Calculated properties

Crystal, Space group, Case, expt., Functional, Remark, Result
wolframite-type magnesium molybdate, -, -, MgMoO4 (C2/m): formation enthalpy -1400.1 kJ/mol (298 K), DFT (LDA), doubtful: it includes the strain energy of another functional's geometry, ΔHf -2.68 eV/atom
AgAu2In4Pd4Zn, "Cm, monoclinic", -, -, DFT (r2SCAN), -, calculated VBM–CBM gap 0.00 eV
FeMn3Nb4, "Pmmm, orthorhombic", "neutral niobium vacancy (V_Nb) (next to 8 Mn), 32-atom supercell, elemental reference states", -, DFT (r2SCAN), doubtful, energy of formation 4.10 eV
ScOCl (scandium oxychloride), -, "iodine substituting for chlorine (I_Cl) in a sheet, 1 in every 8 substituted", -, mTASK, doubtful, VBM depth below vacuum 7.62 eV
N6Sr (010), "Fddd, orthorhombic", thickness t = 8.6 Å, -, DFT (r2SCAN), -, surface energy per unit area 0.40 J/m^2
FeGa4IrY2, "Amm2, orthorhombic", -, -, DFT (r2SCAN), not the ground state, cell parameter a 6.645 Å; cell length b 4.230 Å; unit-cell parameter c 10.27 Å
CoPd2 (001), "Immm, orthorhombic", thickness t = 8.1 Å, -, BEEF-vdW, -, magnetization M 0.93 Bohr magnetons per atom
Au2In3IrY3 (10-10), "P-62m, hexagonal", thickness t = 13.2 Å, -, DFT (PBEsol), -, density of states within about 0.2 eV of the Fermi energy 0.808 states/eV per atom
Rh3Sn5Y2, "P21, monoclinic", "cadmium substituting for tin (Cd_Sn) (site 5 of 5), 1 in every 20 substituted", -, DFT (r2SCAN), -, cell parameter a 4.420 Å; cell length b 7.180 Å; unit-cell parameter c 13.43 Å; average bond length at the dopant site (12 nearest neighbors) 3.095 Å; atomic volume change ΔΩ/Ω0 0.016 %
Au5Cu (10-10), "P-62m, hexagonal", thickness t = 4.2 Å, -, HSEsol, doubtful: it includes the strain energy of another functional's geometry, surface energy per unit area 1.33 J/m^2
HgS3Zn2, "Cmc21, orthorhombic", -, -, DFT (PBEsol), -, B0 72 GPa
GeMoZr (100), "Pnma, orthorhombic", thickness t = 10.5 Å, -, DFT (LDA), doubtful: it includes the strain energy of another functional's geometry, surface energy per unit area 2.96 J/m^2
MnRu7Si4, "Cc, monoclinic", far configuration, -, hybrid DFT (HSE06), doubtful: it includes the strain energy of another functional's geometry, E(pair) − E(isolated defects) -0.079 eV
AuGaHf4N2 (11-20), "P-6m2, hexagonal", thickness t = 4.8 Å, -, DFT (r2SCAN), "doubtful: the k-mesh, or the interpolation on it, may be too coarse", density of states within about 0.2 eV of the Fermi energy 0.578 states/eV per atom
CdSn3Zn2O6, Pm, "neutral Cd interstitial, 24-atom cell", -, HSE06+D3, -, largest displacement of a host atom 1.195 Å
Ba2Si, Pnma, "(010) surface, 10.5 Å film", -, DFT (PBEsol), -, surface energy per unit area 0.51 J/m^2